DFT results

## hexagonal gallium(III) nitride, As-on-N substitution neighboring a Fe-on-Ga substitution (As_{N}–Fe_{Ga}), charge 0, spin 5/2, about C3v symmetry, nucleus: Ga with 4 N at 1.96 to 1.97 Å, 5.62 Å from the atom with the most spin
PBEsol on HSE06 geometries results
remark: the isotropic part lacks core polarization
isotropic ⁶⁹Ga hyperfine coupling a: -3.22 MHz
axial ⁶⁹Ga hyperfine coupling b (A∥ = a + 2b): 0.19 MHz

## β-gallia, Au-on-Ga substitution (Au_{Ga}), charge -1, spin 1/2, on the Ga site with 6 O at a mean 2.00 Å, about C1 symmetry, nucleus: Ga with 4 O at 1.80 to 1.86 Å, 3.37 Å from the atom with the most spin
PBEsol on HSE06 geometries results
remark: the isotropic part lacks core polarization
isotropic ⁶⁹Ga hyperfine coupling a: 20.7 MHz
axial ⁶⁹Ga hyperfine coupling b (A∥ = a + 2b): 2.49 MHz

## zinc-blende gallium(III) arsenide in F-43m, no. 216, B-on-Ga substitution neighboring a Ga-site vacancy (B_{Ga}–V_{Ga}), charge 0, spin 3/2, about Cs symmetry, nucleus: Ga with 4 As at 2.44 to 2.49 Å, 2.49 Å from the atom with the most spin, mean of 2 alike
r2SCAN on HSE06 geometries results
remark: the ground state is unsure; the isotropic part lacks core polarization; in a test radical the isotropic part was over 25% off the all-electron value
isotropic ⁶⁹Ga hyperfine coupling a: -14.2 MHz
axial ⁶⁹Ga hyperfine coupling b (A∥ = a + 2b): 1.52 MHz